Calculated properties

Formula  Space group  Case  Method  Remark  Result
hexagonal VN  P-6m2  Ge dissolved, rich limits from the elemental reference phases or the onset of spontaneous vacancy formation, neglecting secondary compound phases  RPBE on r2SCAN geometries  the same calculation in r2SCAN missed its lab check; this route is in doubt  equilibrium activation energy of diffusion by V vacancies, from its most stable site (V-rich) 6.60 eV; equilibrium activation energy of diffusion by N vacancies, from its most stable site (V-rich) 3.93 eV; equilibrium activation energy of diffusion by V vacancies, from its most stable site (N-rich) 4.22 eV; equilibrium activation energy of diffusion by N vacancies, from its most stable site (N-rich) 9.33 eV
V2N  P-31m  dissolved Zr, rich limits set by the pure elements or spontaneous vacancies, ignoring other compounds  DFT (r2SCAN)  this method missed its lab check  equilibrium activation energy of diffusion by V vacancies, from its most stable site (V-rich) 5.08 eV; equilibrium activation energy of diffusion by V vacancies, from its most stable site (N-rich) 3.44 eV